DFT results

formula, space group, method, volume per atom [Å³/atom]
Ni₂Rh₇, "P-31m, No. 162", DFT (r2SCAN), 13.2